Calculated properties

| compound | symmetry | case | functional | result |
|---|---|---|---|---|
| NbMoCdC | No. 164 | - | DFT-r2SCAN | average DOS within approximately ±0.2 eV of the Fermi level 0.563 states/eV per atom |
| Y8ON | No. 5 | +1.5% biaxial strain in the (010) plane | DFT-r2SCAN | average DOS within approximately ±0.2 eV of the Fermi level 1.360 states/eV per atom; strain energy 2.323 meV/atom; average in-plane stress (σxx + σyy)/2 (tensile > 0) 0.807 GPa |
| Ti2BN | No. 63 | -1.5% uniaxial strain along [010] | AM05 | average DOS within approximately ±0.2 eV of the Fermi level 0.363 states/eV per atom |
| Pd2AuSn | P4/mmm | - | r²SCAN+SOC | average DOS within approximately ±0.2 eV of the Fermi level 0.624 states/eV per atom |